DFT results

With r2SCAN meta-GGA, we obtain for Al₄SbAs₃ in P2₁ a formation energy of -0.35 eV per atom.